First-principles data

With DFT (r2SCAN), we obtain for the hcp Ru (10-11)[1-210] symmetrical tilt grain boundary containing Ni (number of solute atoms per unit GB area = 1.52 nm⁻²) (remark: this method missed its lab check) a most negative segregation energy among the sites, from the most stable site in bulk Ru (negative = attractive) of -0.48 eV.